Simulation summary

MnTiCl6 in R-3, #148, +3.38% shear strain between [11-20] and [0001]; r2SCAN; theoretical energy band gap 1.36 eV
Nb2CrMn3Co6 in C2/m, #12; PBEsol; theoretical energy band gap 0.00 eV
CdCl2, sheet; HSE06; theoretical energy band gap 5.17 eV
Ti6CSe2 in C2/m, #12, -3.6% biaxial strain in the (001) plane, other dimensions held; r2SCAN; theoretical energy band gap 0.00 eV